- diamond cubic elemental silicon (Fd3̄m, cubic), pair made of substitutional indium and substitutional boron, charge -1, spin 1/2, about C3v symmetry, nucleus: Si with 1 B at 2.04 Å and 3 Si at 2.39 Å, 2.04 Å from the atom with the most spin, mean of 3 alike: DD-PBE0 on HSE06 geometries (remark: the isotropic part lacks core polarization) ²⁹Si isotropic hyperfine coupling constant 13.1 MHz, axial spin-dipolar term b of the ²⁹Si A-tensor (A∥ = a_iso + 2b) -1.16 MHz